DFT results

Ga7AlAs8 [F-43m]
functional: r2SCAN+rVV10
shear elastic modulus: 47 GPa
modulus of elasticity: 117 GPa

TiSnO4 [Cmm2]
functional: r2SCAN
shear elastic modulus: 102 GPa
modulus of elasticity: 259 GPa

Y3Ge7 [Cmmm]
functional: r2SCAN
shear elastic modulus: 42 GPa
modulus of elasticity: 106 GPa

KLaI4 [P2/c]
functional: r2SCAN
shear elastic modulus: 3 GPa
modulus of elasticity: 8 GPa

Cu2HgSnTe4 [I-42m]
functional: r2SCAN
shear elastic modulus: 20 GPa
modulus of elasticity: 54 GPa

Ca3Nd2Ge4 [P21/c]
functional: r2SCAN
shear elastic modulus: 40 GPa
modulus of elasticity: 97 GPa

Ag2In2TeS3 [C2]
functional: r2SCAN
shear elastic modulus: 15 GPa
modulus of elasticity: 40 GPa

RbBiO2 [C2/c]
functional: r2SCAN+rVV10
shear elastic modulus: 17 GPa
modulus of elasticity: 44 GPa

Fe20Al3B6 [Fm-3m]
functional: r2SCAN
shear elastic modulus: 88 GPa
modulus of elasticity: 227 GPa

Ca3V2Si3O12 [Ia-3d]
functional: r2SCAN+U
shear elastic modulus: 79 GPa
modulus of elasticity: 202 GPa

Zn2Te3O8 [C2/c]
functional: r2SCAN+rVV10
shear elastic modulus: 24 GPa
modulus of elasticity: 64 GPa

LaYCu10 [Pmmm]
functional: r2SCAN
shear elastic modulus: 40 GPa
modulus of elasticity: 108 GPa

Cd2SnGeP4 [I-4]
functional: r2SCAN
shear elastic modulus: 35 GPa
modulus of elasticity: 89 GPa

Y2MgSn2 [P4/mbm]
functional: r2SCAN
shear elastic modulus: 46 GPa
modulus of elasticity: 112 GPa

CaAcZn2 [Fm-3m]
functional: r2SCAN
shear elastic modulus: 24 GPa
modulus of elasticity: 60 GPa

Ti3Pd2 [P4/mmm]
functional: PBEsol
shear elastic modulus: 56 GPa
modulus of elasticity: 150 GPa

MnFeB2 [P21/m]
functional: r2SCAN
shear elastic modulus: 183 GPa
modulus of elasticity: 436 GPa

As8Se3 [R-3m]
functional: r2SCAN+D4
shear elastic modulus: 23 GPa
modulus of elasticity: 57 GPa

Na4Ni5O10 [P-1]
functional: r2SCAN+U
shear elastic modulus: 70 GPa
modulus of elasticity: 175 GPa

Dy2ZnS4 [Pnma]
functional: r2SCAN+rVV10
shear elastic modulus: 30 GPa
modulus of elasticity: 79 GPa

VMo2O6 [P42/mnm]
functional: r2SCAN
shear elastic modulus: 126 GPa
modulus of elasticity: 325 GPa

MgHgCd2Se4 [I-42m]
functional: r2SCAN+rVV10
shear elastic modulus: 15 GPa
modulus of elasticity: 40 GPa

PZT 20/80 [Cmm2]
functional: r2SCAN+rVV10
shear elastic modulus: 56 GPa
modulus of elasticity: 144 GPa

ScFeSi [Pnma]
functional: r2SCAN
shear elastic modulus: 70 GPa
modulus of elasticity: 173 GPa

Mg3HgTe4 [P-43m]
functional: r2SCAN
shear elastic modulus: 13 GPa
modulus of elasticity: 36 GPa

V6MnGa [P4/mmm]
functional: r2SCAN
shear elastic modulus: 56 GPa
modulus of elasticity: 149 GPa

MnVSbO6 [Pbcn]
functional: r2SCAN+U
shear elastic modulus: 72 GPa
modulus of elasticity: 187 GPa

Sb8Te3 [R-3m]
functional: r2SCAN+rVV10
shear elastic modulus: 24 GPa
modulus of elasticity: 58 GPa

GdPd2Al3 [P6/mmm]
functional: r2SCAN
shear elastic modulus: 68 GPa
modulus of elasticity: 172 GPa

TiTeSe [P3m1]
functional: r2SCAN+D4
shear elastic modulus: 20 GPa
modulus of elasticity: 48 GPa

SrCdS2 [Pnma]
functional: r2SCAN
shear elastic modulus: 27 GPa
modulus of elasticity: 68 GPa

Na4IrO5 [I4]
functional: r2SCAN
shear elastic modulus: 34 GPa
modulus of elasticity: 83 GPa